Simulation summary

PET-OMat-S (machine-learned potential) predicts that monoclinic ZnCuS₂ (C2/m, No. 12) has a K0 of 63 GPa.

LDA gives rock-salt TiN (Fm-3m) a K0 of 324 GPa. In the lab, it shows a bulk modulus of 292 GPa.

MACE-MPA-0 (machine-learned potential) gives orthorhombic AlGa₃N₂P₂ (Cmm2, No. 35) a K0 of 89 GPa.

PET-OMAD-S (machine-learned potential) predicts that monoclinic SnCu₂Ag (Pm, No. 6) has a K0 of 105 GPa.